First-principles data

KZn(HPO4)(H2PO4)·H2O in P-1, (001) surface, ending in H over H2O2 by r²SCAN → change in distance of the outermost H atoms from the slab midplane on relaxation -1.07 Å
BeB2C2 in Pmmn, (011) surface, ending in 2 C over Be by r²SCAN → change in distance of the outermost C atoms from the slab midplane on relaxation -0.35 Å
O1-NiO2 (0001) surface in P-3m1, No. 164, outermost layer O, subsurface Ni by r2SCAN+U+rVV10 → change in distance of the outermost O atoms from the slab midplane on relaxation 0.00 Å
rhombohedral SrAg4Sb2 (strontium silver antimonide) in R-3m, No. 166, (10-14) surface plane, outermost layer Ag, subsurface Ag and SrSb2 by r²SCAN → change in distance of the outermost Ag atoms from the slab midplane on relaxation -0.46 Å
orthorhombic La4PSe3 (110) surface in Cmmm, No. 65, outermost layer a half layer of Se, subsurface 2 La by r2SCAN+rVV10 → change in distance of the outermost Se atoms from the slab midplane on relaxation -0.15 Å
Fe3AlC in R-3m, (01-12) surface, ending in half a plane of Fe over FeAlC by r²SCAN → change in distance of the outermost Fe atoms from the slab midplane on relaxation -0.16 Å
hexagonal intermetallic HoCuIn (10-10) surface in P-62m, No. 189, outermost layer a half layer of HoCuIn, subsurface In by r²SCAN → change in distance of the outermost Cu atoms from the slab midplane on relaxation -0.23 Å, change in distance of the outermost Ho atoms from the slab midplane on relaxation -0.27 Å, change in distance of the outermost In atoms from the slab midplane on relaxation 0.12 Å
La21Mn8Sn7C12 in Fm-3m, (110) surface, ending in 2 Sn over 2 La and 5 La by r²SCAN → change in distance of the outermost Sn atoms from the slab midplane on relaxation -0.38 Å